Computed values

[r2SCAN meta-GGA] Ba4OF6 (P42/nmc): square root of the per-axis mean-square displacement (MSD) of Ba at 298 K = 0.098 angstrom, square root of the per-axis mean-square displacement (MSD) of O at 298 K = 0.109 angstrom, square root of the per-axis mean-square displacement (MSD) of F at 298 K = 0.123 angstrom
[r2SCAN meta-GGA] SrCaLaSbO6 (Pc): square root of the per-axis mean-square displacement (MSD) of Sr at 298 K = 0.084 angstrom, square root of the per-axis mean-square displacement (MSD) of Ca at 298 K = 0.070 angstrom, square root of the per-axis mean-square displacement (MSD) of La at 298 K = 0.076 angstrom, square root of the per-axis mean-square displacement (MSD) of Sb at 298 K = 0.056 angstrom, square root of the per-axis mean-square displacement (MSD) of O at 298 K = 0.090 angstrom
[r2SCAN meta-GGA] tetragonal Cu2AlBS4 (I-4, #82): square root of the per-axis mean-square displacement (MSD) of Cu at 298 K = 0.107 angstrom, square root of the per-axis mean-square displacement (MSD) of Al at 298 K = 0.081 angstrom, square root of the per-axis mean-square displacement (MSD) of B at 298 K = 0.080 angstrom, square root of the per-axis mean-square displacement (MSD) of S at 298 K = 0.077 angstrom
[r²SCAN+rVV10] tetragonal Cu2MgSiTe4 (I-42m, #121): square root of the per-axis mean-square displacement (MSD) of Cu at 298 K = 0.135 angstrom, square root of the per-axis mean-square displacement (MSD) of Mg at 298 K = 0.132 angstrom, square root of the per-axis mean-square displacement (MSD) of Si at 298 K = 0.102 angstrom, square root of the per-axis mean-square displacement (MSD) of Te at 298 K = 0.109 angstrom
[r²SCAN+rVV10] LiAlTe2 (I-42d): square root of the per-axis mean-square displacement (MSD) of Li at 298 K = 0.167 angstrom, square root of the per-axis mean-square displacement (MSD) of Al at 298 K = 0.122 angstrom, square root of the per-axis mean-square displacement (MSD) of Te at 298 K = 0.127 angstrom
[r²SCAN+U] In2VO5 (Pna21): square root of the per-axis mean-square displacement (MSD) of In at 298 K = 0.069 angstrom, square root of the per-axis mean-square displacement (MSD) of V at 298 K = 0.061 angstrom, square root of the per-axis mean-square displacement (MSD) of O at 298 K = 0.079 angstrom
[r²SCAN+U] ScSnMoO6 (P42nm): square root of the per-axis mean-square displacement (MSD) of Sc at 298 K = 0.067 angstrom, square root of the per-axis mean-square displacement (MSD) of Sn at 298 K = 0.057 angstrom, square root of the per-axis mean-square displacement (MSD) of Mo at 298 K = 0.055 angstrom, square root of the per-axis mean-square displacement (MSD) of O at 298 K = 0.074 angstrom
[r2SCAN meta-GGA] GaF3 (R-3c): square root of the per-axis mean-square displacement (MSD) of Ga at 298 K = 0.070 angstrom, square root of the per-axis mean-square displacement (MSD) of F at 298 K = 0.097 angstrom